First-principles data

Q: What does transition-state theory on optB88-vdW//r2SCAN+rVV10 give for the reaction O-H* + HfCp2Cl2 → O-Hf(C5H5)Cl2* + CpH (HfCp2Cl2 = dichlorobis(cyclopentadienyl)hafnium) at a full inhibitor layer of bis(dimethylamino)dimethylsilane (bound by SiMe2(NMe2)2 + H* → SiC4H12N* + C2H7N; 2.1 per nm²) on a-SiO<sub>2</sub> with an OH site density of 4.1 sites/nm² (in-plane cell area 1.45 nm², pressure of the gas 10 Pa) (remark: not checked against measurements; one patch of a glass that a learned potential made; the slab has a lower form; with estimated vibrations)?
A: The log10 of the rate constant from the adsorbed state in s⁻¹ at 250 °C is -11.6.